We ran r2SCAN on intermetallic Zr12AgIn3 (space group P4/mmm, tetragonal) and found that its hyperbolic spectral bandwidth Δ(ħω) is 0.00 eV and its interband ε_2 averaged over 800–2500 nm is 52.
We ran r2SCAN on CaCu5-type Cu5La and found that its hyperbolic spectral bandwidth Δ(ħω) is 0.00 eV and its interband ε_2 averaged over 800–2500 nm is 42.
When intermetallic La2Zn7Al (space group P-4m2, tetragonal) is calculated with r2SCAN, the hyperbolic spectral bandwidth Δ(ħω) is 0.00 eV and the interband ε_2 averaged over 800–2500 nm is 33.
We ran r2SCAN on zirconium aluminum nitride (Zr5Al3N) (space group P63/mcm, hexagonal) and found that its hyperbolic spectral bandwidth Δ(ħω) is 0.00 eV and its interband ε_2 averaged over 800–2500 nm is 33.
When intermetallic Sc4Ni3Pt (space group R-3m, rhombohedral) is calculated with r2SCAN, the hyperbolic spectral bandwidth Δ(ħω) is 0.00 eV and the interband ε_2 averaged over 800–2500 nm is 13.
We ran r2SCAN on Mg6Ni5 (space group Immm) and found that its hyperbolic spectral bandwidth Δ(ħω) is 0.00 eV and its interband ε_2 averaged over 800–2500 nm is 42.
We ran r2SCAN on intermetallic CaMg2Ni (space group Cmcm, orthorhombic) and found that its hyperbolic spectral bandwidth Δ(ħω) is 0.00 eV and its interband ε_2 averaged over 800–2500 nm is 31.
When calcium iridium zinc silicide (Ca2Ir3ZnSi4) (space group P-4m2, tetragonal) is calculated with r2SCAN, the hyperbolic spectral bandwidth Δ(ħω) is 0.00 eV and the interband ε_2 averaged over 800–2500 nm is 46.
We ran r2SCAN on calcium nickel phosphide (CaNi2P2) (space group P4/nmm, tetragonal) and found that its hyperbolic spectral bandwidth Δ(ħω) is 0.00 eV and its interband ε_2 averaged over 800–2500 nm is 30.
When intermetallic Sc2ZrAl (space group I4/mmm, tetragonal) is calculated with r2SCAN, the hyperbolic spectral bandwidth Δ(ħω) is 0.00 eV and the interband ε_2 averaged over 800–2500 nm is 36.
We ran r2SCAN on intermetallic Sr3Zn2Ga4 (space group C2/m, monoclinic) and found that its hyperbolic spectral bandwidth Δ(ħω) is 0.00 eV and its interband ε_2 averaged over 800–2500 nm is 29.
We ran r2SCAN on intermetallic LaCo4Ga (space group P-6m2, hexagonal) and found that its hyperbolic spectral bandwidth Δ(ħω) is 0.00 eV and its interband ε_2 averaged over 800–2500 nm is 47.
When intermetallic La3CoIn (space group P63/mmc, hexagonal) is calculated with r2SCAN, the hyperbolic spectral bandwidth Δ(ħω) is 0.00 eV and the interband ε_2 averaged over 800–2500 nm is 43.
We ran r2SCAN on ordered CaGa0.75Al0.25 (space group Pmm2, orthorhombic) and found that its hyperbolic spectral bandwidth Δ(ħω) is 0.64 eV and its interband ε_2 averaged over 800–2500 nm is 18.
We ran r2SCAN on intermetallic Y3Ru2Zn9 (space group Immm, orthorhombic) and found that its hyperbolic spectral bandwidth Δ(ħω) is 0.00 eV and its interband ε_2 averaged over 800–2500 nm is 47.
We ran r2SCAN on intermetallic Cu15Zn4In (space group P4/mmm, tetragonal) and found that its hyperbolic spectral bandwidth Δ(ħω) is 0.00 eV and its interband ε_2 averaged over 800–2500 nm is 12.
When intermetallic Ca3Ag4Sn2 (space group C2/m, monoclinic) is calculated with r2SCAN, the hyperbolic spectral bandwidth Δ(ħω) is 0.00 eV and the interband ε_2 averaged over 800–2500 nm is 25.
When intermetallic Sr2Pd3ZnGa4 (space group P-4m2, tetragonal) is calculated with r2SCAN, the hyperbolic spectral bandwidth Δ(ħω) is 0.00 eV and the interband ε_2 averaged over 800–2500 nm is 40.
When Ca2NiIr3Si4 (space group P-4m2) is calculated with r2SCAN, the hyperbolic spectral bandwidth Δ(ħω) is 0.00 eV and the interband ε_2 averaged over 800–2500 nm is 49.
We ran r2SCAN on intermetallic MgRh3 (space group Imm2, orthorhombic) and found that its hyperbolic spectral bandwidth Δ(ħω) is 0.00 eV and its interband ε_2 averaged over 800–2500 nm is 65.
When barium indium germanide (BaIn4Ge2) (space group P42/mnm, tetragonal) is calculated with r2SCAN, the hyperbolic spectral bandwidth Δ(ħω) is 0.00 eV and the interband ε_2 averaged over 800–2500 nm is 67.
When barium palladium antimonide (BaPd3Sb2) (space group C2/m, monoclinic) is calculated with r2SCAN, the hyperbolic spectral bandwidth Δ(ħω) is 0.00 eV and the interband ε_2 averaged over 800–2500 nm is 28.
We ran r2SCAN on intermetallic Sr2PdPt3Zn4 (space group P-4m2, tetragonal) and found that its hyperbolic spectral bandwidth Δ(ħω) is 0.00 eV and its interband ε_2 averaged over 800–2500 nm is 37.
We ran r2SCAN on Sr3Mg3Sn8 (space group Immm) and found that its hyperbolic spectral bandwidth Δ(ħω) is 0.00 eV and its interband ε_2 averaged over 800–2500 nm is 37.